First-principles data

RPBE//r2SCAN+rVV10 gives the reaction Pd* + 2 Cl* + 2 HNMe2(g) → Pd vacancy + Pd(NMe2)2(g) + 2 HCl(g) at a top Pd atom (originally bonded to 4 Cl) on α-PdCl2 (110) (surface unit cell of 1.55 nm²) (remark: r2SCAN+rVV10 missed its lab check on which materials etch) an overall reaction energy per atom removed of 3.08 eV.
HSE06-D3(BJ)//r2SCAN+rVV10 gives the reaction Mn* + 2 Cl* + PEt3(g) → Mn vacancy + MnCl2(PEt3)(g) at a top Mn atom (originally bonded to 5 Cl) on MnCl2 (10-14) (surface unit cell of 1.58 nm²) (remark: not checked against measurements) an overall reaction energy per atom removed of 1.70 eV.